Task: estimate the PBEsol on HSE06 geometries result for an N vacancy (charge +1; 4.3 Å into the amorphous Si3N4 from the interface; nearest its centre are Si at 1.6 Å, Si at 1.7 Å and Si at 2.6 Å) in a stack of (001)Si/Si3N4 structure (remark: atoms' shifts narrowly missed their lab check; one small model of the interface).
Answer: defect-induced ΔEB(Si 2p) (initial state, one atom 3.3 Å from the defect center, higher of 2 distinct values there) 0.77 eV, initial-state Si 2p core-electron binding energy shift (ΔCEBE) induced by the defect on one atom lying 3.6 Å from its centre, the lower in value of 2 classes at that radius 0.18 eV, defect-induced ΔEB(Si 2p) (initial state, one atom 3.6 Å from the defect center, higher of 2 distinct values there) 0.33 eV and defect-induced N 1s BE shift in the initial-state approximation (one atom, 3.6 Å from the defect center) 1.24 eV

Task: estimate the PBEsol on HSE06 geometries result for a Si dangling bond (backed by two Ge and one Si) with added Cl (charge 0; 0.1 Å into the Si0.75Ge0.25 from the Si0.75Ge0.25/SiO2 interface at the channel's lower face; nearest its centre are Cl at 1.0 Å, Si at 1.0 Å and Ge at 2.7 Å) in a stack of HfO2/SiO2 on Si0.75Ge0.25(001) strained to Si (remark: atoms' shifts narrowly missed their lab check; one small model of the interface; the alloy is an ordered stand-in).
Answer: defect-induced Si 2p BE shift in the initial-state approximation (one atom, 3.8 Å from the defect center) 0.06 eV, defect-induced O 1s BE shift in the initial-state approximation (one atom, 3.9 Å from the defect center) -0.06 eV, initial-state O 1s core-electron binding energy shift (ΔCEBE) induced by the defect on one atom lying 4.1 Å from its centre, the lower in value of 2 classes at that radius 0.02 eV, defect-induced ΔEB(O 1s) (initial state, one atom 4.1 Å from the defect center, higher of 2 distinct values there) 0.10 eV, defect-induced Si 2p core-level binding energy shift (initial-state approximation, mean of 2 atoms at 4.3 Å from the defect centre) 0.01 eV and defect-induced Si 2p BE shift in the initial-state approximation (one atom, 4.4 Å from the defect center) 0.00 eV